{"formula": "5-atom W cluster on the Ti(0001) surface", "case": "lowest form found, unreacted with the surface", "xc": "DFT (PBEsol)", "remark": "the same calculation in r2SCAN+rVV10 missed its lab check; includes a change of the slab's own moment; the program warned about an electronic state; the slab's magnetism may be an artefact", "binding energy per atom against isolated adatoms (positive if bound) [eV]": 0.94, "energy to detach one atom as an isolated adatom [eV]": 1.11}
{"formula": "bare Ru(0001) vs. a-SiO2 (4.1 OH/nm²)", "case": "initial uptake of tris(dimethylamino)silane with no inhibitor, precursor at 10 Pa", "xc": "transition-state theory on r2SCAN+rVV10 (no better than guessing on published processes)", "remark": "this method missed its lab check on sticking probabilities; first steps on ideal surfaces, not a film's selectivity; one patch of a glass that a learned potential made; the slab has a lower form; this approach missed its lab check on selectivity; uptake on Ru(0001) may be too high", "log10 of the uptake rate on Ru(0001) over that on SiO2 (150 °C)": 1.7, "log10 of the uptake rate on Ru(0001) over that on SiO2 (250 °C)": 2.8, "log10 of the uptake rate on Ru(0001) over that on SiO2 (350 °C)": 3.5}
{"formula": "gas-phase dissociative electron attachment e⁻ + ZrCl(NMe2) → ZrCl⁻ + NMe2", "xc": "r2SCAN-D4//ωB97X-D3(BJ)", "remark": "not checked against measurements; a ground state's spin is unsure", "thermochemical threshold energy at 0 K [eV]": 2.93}
{"formula": "reaction in water with reactants H2SO4 and In(OH)2(PH2)(H2O) and products S(O)2(OH)(OIn(OH)2(H2O)) and PH3", "case": "undissociated molecules at 1 mol/L in pure water, no explicit solvent", "xc": "PBE0-D3(BJ)/SMD//B3LYP-D4", "remark": "checked against only a few measurements", "Gibbs energy of reaction at 25 °C [kJ/mol]": -54.9}